Calculated properties

Task: estimate the DFT-HSE06 result for PbS2 (lead(IV) sulfide) (space group I4/mcm) (+2.4% uniaxial strain along [100]).
Answer: computed smallest valence-to-conduction band gap at the same k-point 1.408 eV, strain energy 1.565 meV/atom and longitudinal stress in uniaxial tension (+) or compression (−) 0.883 GPa

Task: estimate the DFT-r2SCAN result for Tl3In2Cl2Br3 (space group Cm) (-2.4% biaxial strain in the (001) plane).
Answer: computed smallest valence-to-conduction band gap at the same k-point 1.932 eV